Crystal; Space group; Theory; Bulk modulus K [GPa]
orthorhombic Pt3Ni2Al; No. 65; EAM (force field); 202
rhombohedral VZn3Ga3; No. 166; PBEsol; 106